formula, space group, case, method, remark, result
cubic GaAs, -, Cu_Ga, hybrid DFT (HSE06), a further charge may be stable; this method missed its lab check, highest stable charge state 0.00 e; minimum stable charge state -2 e
"Hf(NEtMe)4 adsorbed on bare α-quartz SiO2(0001), closed by siloxane bridges", -, "coverage 0.70 per nm², intact", RPBE-D3//r2SCAN+rVV10, not checked against measurements, adsorption energy (negative if bound) -0.80 eV
gas-phase reaction SiH2(NEt2)2 + H2O → SiH(NEt2)2(OH) + H2, -, -, r2SCAN-D4//PBE0-D3(BJ), -, ΔH_298K for the reaction -107.6 kJ mol⁻¹
amorphous Ga-Zn oxide (Ga:Zn = 2:1), -, "O atom (bonded to 3 Ga at 1.84 to 1.92 Å), defect-free, quenched sample 1", r2SCAN with semicore states, such values missed their lab check; a learned potential made the glass, electric quadrupole coupling constant C_Q of the O-17 nucleus 5.98 MHz
polar orthorhombic (Pca21) HfO2 with Bi on 6.25% of the cation sites and compensating vacancies on 1.56% of the O sites, -, "stress-free, one quasi-random Hf30Bi2O63 cell, single domain, axis 1 the long one and 3 along the polarization as counted from fluorite", r2SCAN+rVV10, not checked against measurements, "d33 piezoelectric coefficient -1.8 pm/V; d31 piezoelectric coefficient -3.3 pm/V; d32 piezoelectric coefficient -2.1 pm/V; d15 piezoelectric coefficient -3.4 pm/V; d24 piezoelectric coefficient 6.3 pm/V; effective piezoelectric coefficient d33,f of a clamped film along c -3.53 pm/V"
amorphous 2:1:3 indium-gallium-zinc oxide, -, "In atom (bonded to 6 O; 3.68 Å from the defect) at interstitial H (charge -1; as H on metal; nearest metals Zn at 1.6 Å, Zn at 1.7 Å, In at 2.9 Å, In at 3.1 Å and Zn at 3.3 Å)", LAK on r2SCAN geometries, "such values missed their lab check, which had only other elements; a learned potential made the glass; usually not the lowest form at this charge; the sign means little, as η is near 1", quadrupole coupling constant C_Q of ¹¹⁵In -161 MHz
Pd3Bi, Pmma, "r2SCAN structure, axes c < b < a", r2SCAN + spin-orbit coupling, -, mean Fermi velocity vF 4.40 ×10⁵ m/s
Σ97 (5 5 12)[1-10] symmetric tilt grain boundary in bcc Mo, -, -, DFT (r2SCAN), -, shortest Mo–Mo interatomic distance 2.46 angstrom
"SiI2OH/RuSi(110) (CsCl-type, Ru/Si-terminated)", -, -, RPBE//rev-vdW-DF2, the same calculation in rev-vdW-DF2 missed its lab check, "formation energy relative to H2O(g), SiH4(g), HI(g) and H2(g) -2.83 eV"
"Zn/1H-WSe2 monolayer with one upper-face Se monovacancy (one Zn atom, no substrate)", -, -, r2SCAN+rVV10, not checked against measurements; a trap on the path costs more to leave, "permeation barrier through the sheet from the upper side, relative to the adsorption site where the atom lands 3.49 eV; Eb(bottom→top) through the sheet, referenced to the landing site 3.37 eV"
amorphous In-Ga-Zn oxide (In:Ga:Zn = 2:1:1), -, "O atom (bonded to 2 In and 1 Zn at 1.83 to 2.17 Å), defect-free, quenched sample 1", LAK on r2SCAN geometries, such values missed their lab check; a learned potential made the glass, electric quadrupole coupling constant C_Q of the O-17 nucleus 4.44 MHz
"EtOH adsorbed on hydroxylated wurtzite ZnO(0001), with 5.6 bridging OH per nm²", -, associative (non-dissociative) adsorption at 0.92 nm⁻², r2SCAN+rVV10, "the slab has an unscreened polarization field; at best metastable, as a reacted form is lower in r2SCAN+rVV10; a bond of the surface opens", "slab deformation energy 0.83 eV; ΔE_def of the adsorbate 0.43 eV; interaction term of the adsorption energy, with adsorbate and surface in their deformed geometries -2.50 eV; Ec^nl contribution to E_ads -0.26 eV"
bare TiN(100), -, "reaction Ru(EtCp)(dmpd) → C14H19Ru* + H* (by C-H scission, on the surface's metal atoms; Ru(EtCp)(dmpd) = (2,4-dimethylpentadienyl)(ethylcyclopentadienyl)ruthenium), 1.16 nm² cell", rev-vdW-DF2//r2SCAN+rVV10, not checked against measurements, ΔEr for forming the adsorbed products from the non-interacting reactants -0.23 eV
wurtzite Al0.75Sc0.25N with 8.33% Mg and 8.33% Hf on the cation sublattice, -, "cell and ions relaxed to zero stress, single Al28Sc12Hf4Mg4N48 SQS cell", r2SCAN+rVV10, -, basal-plane static dielectric constant at fixed strain 9.47; clamped static relative permittivity along the c axis 13.66
gaseous HfCpBr3⁺, -, "doublet, cation of: tribromo(cyclopentadienyl)hafnium", ωB97X-D3(BJ), -, ∠(Br–Hf–Cp)_min 100 degrees; maximum Br–Hf–Cp angle 114 degrees
amorphous 2:1:2 indium-gallium-zinc oxide, -, "O atom (bonded to 1 In, 2 Ga and 1 Zn at 1.85 to 2.25 Å), no defects, quench #2", r2SCAN with semicore states, such values missed their lab check; a learned potential made the glass, electric quadrupole coupling constant C_Q of the O-17 nucleus 3.03 MHz
an O vacancy with added H and F near the interface of amorphous Al2O3 on amorphous InGaZnO4, -, 0.4 Å into the amorphous Al2O3 from interface 2, HISS, one site in one model; a metastable level in HSE06; includes a wider rearrangement of the stack; the same calculation in HSE06 missed its lab check, thermodynamic charge-state transition energy (+1/0) measured from the valence band top of amorphous InGaZnO4 2.93 eV
HfSiO4 on Si(001), -, O atom (bonded to 2 Si at 1.65 to 1.70 Å and 1 Hf at 2.18 Å; 4.4 Å into the amorphous HfSiO4 from the interface) in a stack, PBEsol ΔSCF on HSE06 geometries, atoms' shifts narrowly missed their lab check; one small model of the interface, "O 1s binding energy shift relative to the average inside the amorphous HfSiO4 1.57 eV; O 1s BE shift due to initial-state effects, relative to the average BE inside the a-HfSiO4 layer 1.29 eV; final-state contribution to the O 1s core-level shift relative to the mean line inside the amorphous HfSiO4 0.28 eV"
wurtzite AlN containing 16.7 at.% ytterbium relative to total cations, -, "cell and ions relaxed to zero stress, single Al40Yb8N48 SQS cell", DFT (PBEsol), -, basal-plane static dielectric constant at fixed strain 9.19; clamped static relative permittivity along the c axis 11.53
gas-phase Ni(CO)⁺ production via e⁻ + Ni(C2H4)(CO) → Ni(CO)⁺ + C2H4 + 2e⁻, -, -, PBE0-D3(BJ)//ωB97X-D3(BJ), not checked against measurements, 0 K thermochemical limit for the reaction 9.05 eV
amorphous La2O3 film on amorphous HfO2, -, O atom (bonded to 3 La at 2.30 to 2.35 Å; 6.3 Å into the amorphous La2O3 from the interface) in a stack, PBEsol ΔSCF on HSE06 geometries, atoms' shifts narrowly missed their lab check; one small model of the interface, "O 1s binding energy shift relative to the average inside the amorphous La2O3 -0.21 eV; O 1s BE shift due to initial-state effects, relative to the average BE inside the a-La2O3 layer -0.17 eV; final-state contribution to the O 1s core-level shift relative to the mean line inside the amorphous La2O3 -0.04 eV"
clean NiAl(110), -, "O atom (in C5CrO5; bonded to Cr, and to 2 Al and Ni of the surface) of reacted Cr(CO)6 (split into C5CrO5 (on Al and Ni) and CO (on Ni)), areal coverage of 1.08 per square nanometer", PBEsol ΔSCF on r2SCAN+rVV10 geometries, not checked against measurements; other products may be lower, "chemical shift of the oxygen 1s binding energy relative to oxygen bonded to carbon in Cr(CO)6 vapour, corrected by adding the work function of the adsorbate-free surface -4.83 eV"
"Si-O bond breaking (silylated oxide or low-k film cluster: Si(CH3)3-OSi(OH)3, etching species: H2PO4⁻, solvent: water)", -, "1 M etchant, +3 explicit H2O, direct reaction, no adduct formed", r2SCAN-D4/SMD//B3LYP-D4, this method missed its lab check, "reactant-complex free energy at 25 °C, referenced to the free reactants -3.2 kJ mol⁻¹; Gibbs energy of the transition state relative to the separated reactants (Si-O forms and Si-O breaks, 25 °C) 115.3 kJ/mol; relative free energy of the product complex (PC) at 25 °C, with the sum of the isolated reactants set to zero 2.4 kJ mol⁻¹"
reaction TiHCpCl2* → TiCpCl2* + H* on Al-terminated γ-TiAl(110), -, -, RPBE//rev-vdW-DF2, may include the slab's own magnetism; no saddle was found on the path, proposed-path barrier height above the adsorbed initial state 0.01 eV